Simulation summary

r²SCAN+rVV10 predicts that the AsH₃ adsorption complex on an amorphous SiO₂ surface carrying Si-CH₃ groups (4.1 groups/nm²) (coverage 0.69 per nm², intact) (remark: one small patch, and a learned potential made the glass) has a shortest nonbonded distance from adsorbate As to surface H of 3.05 Å and a largest change in As-H bond length on adsorption of -0.003 Å.